## SiO2 on Si0.75Ge0.25(001) strained to Si, interstitial H (charge 0; spin moment 1 μB; 0.9 Å into the amorphous SiO2 from the interface; nearest its centre are H at 0.0 Å, Si at 1.5 Å and O at 2.4 Å) in a stack
PBEsol on HSE06 geometries results
remark: atoms' shifts narrowly missed their lab check; one small model of the interface; the alloy is an ordered stand-in
defect-induced Si 2p BE shift in the initial-state approximation (one atom, 3.7 Å from the defect center): -0.03 eV

## the reaction Co(CH3CH(CH3)NCHCNCH(CH3)CH3)* → Co* + CH3CH(CH3)NCHCNCH(CH3)CH3* on Co/Si-terminated CoSi(100) precovered with 12.8 Si per nm², 1.56 nm² cell
rev-vdW-DF2 results
remark: this method missed its lab check on clean surfaces' barriers; the surface itself rearranges; the path may rise further; only an estimate, as no saddle converged
activation barrier relative to the adsorbed reactant: 1.09 eV

## m-HfO$_2$, Si–Si defect pair ($\mathrm{Si_{Hf}}$–$\mathrm{Si_{Hf}}$), charge -1, spin 1/2, about C1 symmetry, nucleus: O with 3 Hf at 2.11 to 2.21 Å, 2.59 Å from the atom with the most spin
HSE results
remark: this charge is never the stable one
¹⁷O HFC principal value A$_{ii}$ (lowest in magnitude): -33.2 MHz
oxygen-17 hyperfine interaction tensor eigenvalue with the middle absolute value: -33.3 MHz
¹⁷O A-tensor eigenvalue of largest magnitude: -53.9 MHz
core contribution to the ¹⁷O Fermi contact term: 4.96 MHz

## ScAl (#221), Co diffusing by the vacancy mechanism, replacing scandium, with a scandium-site vacancy as its partner
PBEsol on r2SCAN geometries results
remark: not checked against measurements; the whole cell distorts, so it may depend on the cell's size; activation energies built on it missed their lab check
E$_m$ (3D): 1.48 eV
highest saddle-point energy for solute jumps, relative to the most stable solute–vacancy pair: 1.52 eV

## amorphous indium gallium oxide with an atomic In:Ga ratio of 1:5, O atom (bonded to 3 Ga; 3.85 Å from the defect) at interstitial H (charge -1; as a hydroxyl; nearest metals Ga at 2.3 Å, Ga at 2.6 Å, In at 2.7 Å, Ga at 2.8 Å and Ga at 3.1 Å)
LAK on r2SCAN geometries results
remark: such values missed their lab check; a learned potential made the glass; metals trap two of the electrons, and in HSE06 such forms are almost never as stable as charge +1
nuclear quadrupole coupling constant C_Q of ¹⁷O: 4.31 MHz

## fully oxygen-covered TiN(111), with the O adatoms extending the N sublattice and a third of them carrying H, C atom (in C2H5Zn; bonded to 2 H, C and Zn) of the adsorbed product of the step O-H* + ZnEt2 → O-ZnEt* + C2H6, adsorbed at an areal density of 1.08/nm²
r2SCAN on r2SCAN+rVV10 geometries results
remark: an idealized termination; the product may have lower forms
net Bader charge of the carbon atom in the ground state: -0.30 e

## zinc-blende SiC, H–C defect pair ($\mathrm{H_{i}}$–$\mathrm{C_{Si}}$), 3C polytype, charge 0, spin 1/2, about C3v symmetry, nucleus: C with 4 Si at 1.88 to 1.89 Å, 4.37 Å from the atom with the most spin, mean of 3 alike
PBEsol on HSE06 geometries results
isotropic ¹³C hyperfine coupling constant: 26.4 MHz
b(¹³C) (where A∥ = a + 2b): 0.88 MHz
local spin population from Voronoi analysis: 0.013 electrons

## SnS-type GeSe monolayer, at -4% biaxial strain, in a form that is relaxed from a start with the two planes slid opposite ways, and the metals close together between the chalcogens, on the polar form's lattice
r2SCAN+rVV10 results
remark: not checked against measurements; the gap closes away from the polar form, so it's sensitive to the k-mesh
energy measured from that of the polar phase: -124.65 meV per 4-atom cell

## amorphous Al$_2$O$_3$ surface with an F coverage of 7.2 nm⁻², ligand transfer F* + Al(C2H5)3 → C2H5* + AlF(C2H5)2, which hands C2H5 to a top Al atom (originally bonded to 2 O and 2 F), surface unit cell of 1.11 nm²
ωB97M-V//r2SCAN+rVV10 results
remark: not checked against measurements; one patch of a glass that a learned potential made; the surface is metastable, as it has a lower form
adsorption energy before reaction (negative if bound): -1.78 eV
E$_{rxn}$, isolated reactants to isolated products: -0.33 eV
reaction energy to the adsorbed products, referenced to the separated reactants, excluding desorption: -1.37 eV
desorption energy of the volatile product: 1.04 eV

## reaction of aqueous Ni(H$_2$PO$_4$)$_2$(H$_2$O)$_4$ with H$_2$PO$_4$⁻ to form Ni(H$_2$PO$_4$)$_3$(H$_2$O)$_3$⁻ and H$_2$O, ligand, in any protonation state: phosphate
PBE0-D3(BJ)/SMD//B3LYP-D4 with no outer waters results
remark: the same calculation in ωB97M-V/SMD missed its lab check; the method's mean absolute error on like measurements is 10.0 log units
log stability constant (log₁₀ K) at 25 °C: 3.6

## gaseous GeF4(OH2), name: aquatetrafluorogermanium
binary-encounter-Bethe (BEB) theory on Hartree-Fock orbitals with an ωB97M-V threshold results
remark: this method missed its lab check
peak electron-impact TICS: 8.08 Å²

## quartz (SiO$_2$) (#154), Sn–Mg defect pair ($\mathrm{Sn_{Si}}$–$\mathrm{Mg_{Si}}$), charge -1, spin 1/2, about C1 symmetry, nucleus: O with 1 Sn at 1.93 Å and 1 Mg at 2.01 Å, with the most spin
HSE results
remark: HSE06, which gave the structure, may spread the hole too far
p-orbital spin population in the atom's PAW sphere: 0.526 electrons

## (0001) surface of β-Si$_3$N$_4$ bearing 6.0 NH$_2$ and 6.0 NH per square nanometer, band of the scissor of NH2 bonded to Hf (mixed with the scissor of NH2 bonded to Hf and Si; 2 modes per cell) at the reacting site after the step N-H* + N-Hf(NH2)3* → (N)2Hf(NH2)2* + NH3 (earlier: HfCl4 binds at N-H and loses Cl as HCl, then NH3 replaces the grafted group's Cl with NH2, releasing HCl (three times)), 1.5 nm² supercell
r2SCAN+rVV10 results
remark: such values missed their lab check in r2SCAN+rVV10; the product may have lower forms
intensity-weighted ⟨ν̃_harm⟩: 1538 1/cm
vibrational wavenumber in the harmonic approximation with hydrogen exchanged for deuterium: 1141 1/cm

## aqueous [Sr(C$_6$H$_4$O$_2$)(OH)(H$_2$O)$_6$]⁻ ion, distorted capped square antiprismatic, singlet, ligand bound by 2 phenolic O; ligand, in any protonation state: catecholate
ωB97M-V/SMD//B3LYP-D4 with no outer waters results
Sr IAO atomic charge: 1.79 e
total IAO partial charge on catecholate: -1.65 e
average net charge per water ligand from IAO population analysis: -0.07 e
OH ligand charge (IAO): -0.70 e
q$_{IAO}$(most positive H): 0.420 e

## outward diffusion of N at the Ru(10-11) surface, the most weakly bound atom of an adsorbed layer of 10.6 N atoms/nm² (7 per cell), with the others left on the surface, from its most stable site up to 2.15 Å deep to that on the surface
RPBE on rescaled rev-vdW-DF2 geometries results
remark: not checked against measurements; the highest saddle may be that of a move along the surface
overall energy barrier without zero-point correction: 1.22 eV

## the gas-phase protolysis NbH2F3 + H2 → NbH3F2 + HF
CCSD(T)//ωB97X-D3(BJ) results
remark: the same calculation in ωB97M-V missed its lab check on activation energies; its basis overbinds saddles with such heavy atoms, so the barrier is probably too low
enthalpy barrier at 298 K with respect to the free reactants on the singlet potential energy surface: 116.6 kJ/mol

## ZrO$_2$ (polar orthorhombic Pca2₁) doped with Er on 6.25% of the cation sublattice and charge-balanced by vacancies on 1.56% of O sites, (111) film, -2% biaxial strain, Zr$_{30}$Er$_2$O$_{63}$ SQS cell, homogeneous polarization switching via Pbcm with O crossing the cation planes
r2SCAN+rVV10 results
remark: 4f levels left out
cell volume per cation at the saddle point: 32.86 Å³
calculated E$_g$ (at the transition state): 3.51 eV

## amorphous In-Ga-Zn oxide (In:Ga:Zn = 5:1:6), Zn atom (bonded to 4 O; 3.76 Å from the defect) at interstitial H (charge -1; as H on metal; nearest metals Zn at 1.7 Å, In at 1.9 Å, Zn at 2.2 Å, Zn at 3.3 Å and Zn at 3.3 Å)
HSE06 on r2SCAN geometries results
remark: such values missed their lab check; a learned potential made the glass; usually not the lowest form at this charge
zinc-67 quadrupolar coupling C_Q: 14.8 MHz

## clean (111) surface of platinum, recoil ejection of Pt from the surface, impulse to the outermost Pt atom at 25° from the outward normal along a random open azimuth, 9 Pt–Pt bonds to the surface, 0.80 nm² surface cell at 0 K
r2SCAN+rVV10 on r2SCAN geometries results
remark: the same calculation in r2SCAN missed its lab check on differences between elements' cohesive energies; r2SCAN probably overstates the slab's magnetism
neutral Pt removal energy at frozen geometry: 7.49 eV

## amorphous In-Ga-Zn oxide (In:Ga:Zn = 3:2:1), O atom (bonded to 3 In and 1 Ga; 3.53 Å from the defect) at interstitial H (charge +1; as a hydroxyl; nearest metals Ga at 2.4 Å, In at 2.6 Å, Ga at 2.7 Å, Ga at 3.1 Å and Ga at 3.2 Å)
HSE06 on r2SCAN geometries results
remark: such values missed their lab check; a learned potential made the glass; includes a lasting rearrangement of the glass
nuclear quadrupole coupling constant C_Q of ¹⁷O: 1.93 MHz

## an extra Ti atom in porous organosilicate glass (SiCOH) with two methyl groups to three Si, charge 0, mean over cells
r²SCAN results
remark: the glass is a bond-switching model; charge or spin leaves the guest in some cells; a saddle is unconfirmed
Bader charge of Ti at the transition state of migration: 1.53 e
total magnetisation at the diffusion saddle point: 1.3 μ_B
shortest interatomic distance to Ti at the migration transition state: 1.92 angstrom
saddle-point strain energy of the amorphous network during migration: 9.35 eV

## reaction Cu(hfac)(vtms)* → Cu(hfac)* + vtms* on Cu(111), hfac: hexafluoroacetylacetonate, vtms: vinyltrimethylsilane, SiC5H12
harmonic transition-state theory on r2SCAN+rVV10//rev-vdW-DF2 results
remark: the same calculation in rev-vdW-DF2 missed its lab check on barriers; only an estimate, as no saddle converged
log10 of the forward rate constant in s⁻¹ at 200 °C: 6.7
log10 of the forward rate constant in s⁻¹ at 300 °C: 7.7
log10 of the forward rate constant in s⁻¹ at 400 °C: 8.4
log10 of the site-normalized backward rate constant in s⁻¹ at unit coverages, 300 °C: 10.6
log10 of the reactive uptake coefficient per gas-surface collision at T = 300 °C: 0.0

## C on O's site with added H near the interface of amorphous SiO2 on amorphous InGaZnO4 (model 2), 1.9 Å into the amorphous InGaZnO4 from interface 1
TASK results
remark: one site in one model; the glass itself may hold the carrier; the passivant doesn't stay bonded at the defect; includes a wider rearrangement of the stack; an unsure charge correction; its depth differs with its charge; the same calculation in HSE06 missed its lab check
+7/-1 trap level above the valence band edge of amorphous InGaZnO$_4$: 1.91 eV

## amorphous phase of In-Ga-Zn-O with 2:3:1 cation stoichiometry, Ga atom (bonded to 4 O; 3.54 Å from the defect) at an O vacancy holding one H (charge -1; as H on metal; the missing O was bonded to 1 In and 2 Ga; nearest metals Ga at 1.7 Å, In at 1.8 Å, Ga at 2.1 Å, Ga at 3.0 Å and Ga at 3.5 Å)
HSE06 on r2SCAN geometries results
remark: such values missed their lab check; a learned potential made the glass; the structure isn't a minimum in HSE06; metals trap two of the electrons, and in HSE06 such forms are almost never as stable as charge +1; includes a lasting rearrangement of the glass
quadrupole interaction constant C_Q of the ⁷¹Ga nucleus: -14.5 MHz

## InSb (F-43m) with C on 1.56% of the In sites (2.3×10²⁰ cm⁻³), periodic array of neutral dopants, at the undoped r2SCAN+rVV10 lattice, no spin-orbit coupling
TASK on r2SCAN geometries results
remark: not checked against measurements; one dopant per cell can't show mixed charge states
number of mobile carriers per dopant in the bands of the host: 0.00

## amorphous In-Zn oxide (In:Zn = 5:1), O atom (bonded to 3 In; 3.78 Å from the defect) at interstitial H (charge -1; as a hydroxyl; nearest metals In at 2.6 Å, In at 2.8 Å, In at 2.8 Å, In at 2.8 Å and In at 2.8 Å)
r²SCAN results
remark: such values missed their lab check; a learned potential made the glass; it may ionize in a larger cell; metals trap two of the electrons, and in HSE06 such forms are almost never as stable as charge +1; includes a lasting rearrangement of the glass
nuclear quadrupole coupling constant C_Q of ¹⁷O: 4.97 MHz
quadrupolar asymmetry parameter η$_Q$: 0.17

## (Al, Ta)-codoped t-Hf$_{0.5}$Zr$_{0.5}$O$_2$ (P42/nmc) with dopants on 6.25% and 6.25% of cation sites, respectively, ε$_{xx}$ = ε$_{yy}$ = 0% referred to the polar phase's (001) plane, this phase's own lowest-energy orientation, one SQS realization, Hf$_{14}$Zr$_{14}$Al$_2$Ta$_2$O$_{64}$
GGA-PBEsol results
remark: not checked against measurements; the tetragonal cell is distorted, and is tetragonal only on average
average high-frequency dielectric constant ε$_∞$: 5.25

## elementary step *CH$_3$CH(CH$_3$)NCH → *CH$_3$C(CH$_3$)NCH + *H on the Ni/Si-terminated (010) facet of NiSi in the cell setting with b < a < c
r2SCAN+rVV10//rev-vdW-DF2 results
remark: not checked against measurements
surface reaction energy ΔE, each adsorbate in its own cell: -0.08 eV

## dissociation of adsorbed CH$_3$OH to adsorbed CH$_3$ and OH on the Rh(111) surface with PF$_3$ preadsorbed at a coverage of 3.0 nm⁻², 1.01 nm² surface supercell
r2SCAN+rVV10//rev-vdW-DF2 results
remark: not checked against measurements; the slab's lower magnetic state isn't used
surface reaction energy ΔE, each adsorbate in its own cell: -0.28 eV

## (100) LiF, ligand transfer F* + BF2Cl → Cl* + BF3, which hands Cl to a top Li atom (originally bonded to 5 F), surface unit cell of 1.18 nm²
r2SCAN+rVV10 results
remark: the saddle may be that of another motion
interatomic Cl-Li distance in the activated complex (bond made by the reaction): 2.53 angstrom
interatomic B-F distance in the activated complex (bond made by the reaction): 1.36 angstrom
r(B-Cl) at the TS, bond broken: 3.66 angstrom
F–Li separation at the saddle point (shortest of 5 bonds broken in the reaction): 2.28 angstrom
length of the longest of 5 scissile F-Li bonds in the transition-state geometry: 2.91 angstrom
lower bound on the imaginary-mode wavenumber of the transition state: 107 1/cm

## the aqueous reaction H3PO4 + Hf(OH)3(OHfF3) → P(O)(OH)2(OHfF3) + Hf(OH)4, undissociated molecules at 1 mol/L in pure water, no explicit solvent
ωB97M-V/C-PCM//B3LYP-D4 results
remark: checked against only a few measurements
Gibbs free energy change for the reaction at 25 °C: 19.1 kJ/mol

## amorphous phase of In-Ga-Zn-O with 3:1:1 cation stoichiometry, H atom (neighbours In at 1.71 Å (which has 3 O); nearest O at 2.35 and 2.47 Å) at an O vacancy holding one H (charge -1; as H on metal; the missing O was bonded to 3 In and 1 Ga; nearest metals Ga at 1.6 Å, In at 1.8 Å, In at 2.3 Å, In at 2.7 Å and In at 3.4 Å)
LAK on r2SCAN geometries results
remark: such values missed their lab check, which had only other elements; a learned potential made the glass; metals trap two of the electrons, and in HSE06 such forms are almost never as stable as charge +1
²H quadrupolar coupling constant (C_Q): 0.070 MHz
quadrupolar asymmetry parameter η$_Q$: 0.09